Task: estimate the PBEsol ΔSCF on r2SCAN+rVV10 geometries result for a C atom (bonded to 2 H and C) of gaseous isobutene (free gas-phase molecule).
Answer: vacuum-referenced C 1s core-level binding energy calibrated against one experimental peak 289.85 eV and C 1s core-level shift with respect to C bound to 4 H atoms in gaseous CH4 -0.99 eV

Q: What does HSE06 give for B on Al's site in wurtzite AlN (space group P63mc) (with the pure elements as reservoirs) (remark: not checked against measurements)?
A: The defect formation energy E^f for a mid-gap Fermi level is 2.45 eV, the preferred defect charge q with the electron chemical potential at mid-gap is 0.00 e and the E_f(q = 0, EF = E_VBM) is 2.45 eV.

Task: estimate the HSE06 result for an O atom (bonded to 2 Si at 1.62 to 1.63 Å with an angle of 123°; 2.0 Å into the amorphous SiO2 from the interface) in a stack of nitrided Si(001)/SiO2 stack (remark: one small model of the interface).
Answer: ground-state O partial charge from intrinsic atomic orbitals -0.93 e

Q: What does PBE0-D3(BJ)//ωB97X-D3(BJ) give for the gas-phase ion-pair formation e⁻ + C2H5Cl → CH2ClCH2⁺ (rearranged) + H⁻ + e⁻ (parent molecule: chloroethane) (remark: not checked against measurements)?
A: The thermochemical threshold at 0 K is 11.23 eV.

Task: estimate the collision-limit rate theory on ωB97M-V//ωB97X-D3(BJ) result for the oxidative addition reaction Co(CO)3 + SiH4 → CoH(SiH3)(CO)3 in the gas phase (remark: this method missed its lab check on rates; no saddle was found, and the real rate may be far lower; one step's saddle wasn't found in DFT; may be far slower at low pressure; the bond is only partly broken in the product).
Answer: common logarithm of an upper bound on the second-order rate coefficient in cm³ molecule⁻¹ s⁻¹ at 100 °C in the infinite-pressure limit -9.4, common logarithm of an upper bound on the second-order rate coefficient in cm³ molecule⁻¹ s⁻¹ at 200 °C in the infinite-pressure limit -9.3, common logarithm of an upper bound on the second-order rate coefficient in cm³ molecule⁻¹ s⁻¹ at 300 °C in the infinite-pressure limit -9.3 and common logarithm of an upper bound on the second-order rate coefficient in cm³ molecule⁻¹ s⁻¹ at 400 °C in the infinite-pressure limit -9.4

Task: estimate the RPBE on r2SCAN+rVV10 geometries result for lone Mn atom on a substrate-free pristine 1T-TiS2 single layer (remark: the same calculation in r2SCAN+rVV10 missed its lab check).
Answer: depth of the deepest binding site below the free-atom energy (positive if bound) 3.02 eV and saddle-point energy for passing through, measured from the free-atom limit -1.00 eV

Q: What does r2SCAN+rVV10//rev-vdW-DF2 give for Mo(cyclo-C(CHCH3)CHCHCHCHCH)* → Mo* + cyclo-C(CHCH3)CHCHCHCHCH* on Mo(111) (remark: the same calculation in rev-vdW-DF2 missed its lab check; a much lower path may exist; an earlier saddle may be higher; no saddle, and the path may rise further)?
A: The peak energy of the proposed reaction pathway with respect to the adsorbed reactant is 1.13 eV.

Q: What does ωB97M-V/SMD//B3LYP-D4 give for H2O2 + SiH2(GeH3)2 → SiH2(OOH)(GeH3) + GeH4 (in water) (1 mol dm⁻³ in pure water, undissociated forms, no explicit solvent) (remark: checked against only a few measurements)?
A: The ΔG_rxn at 25 °C is -43.4 kJ mol⁻¹ and the reaction energy (electronic, no ZPE or thermal corrections) is -37.9 kJ mol⁻¹.